Computed values

crystal & symmetry & functional & result \\
\hline
ScMgRh2 & P4/mmm & r2SCAN & avg. Bader charge (Sc) 1.56 e; avg. Bader charge (Mg) 1.58 e; avg. Bader charge (Rh) -1.57 e \\
calcium vanadium oxide (CaVO$_3$) & C2/c, #15 & r²SCAN+U & avg. Bader charge (Ca) 1.61 e; avg. Bader charge (V) 2.21 e; avg. Bader charge (O) -1.28 e \\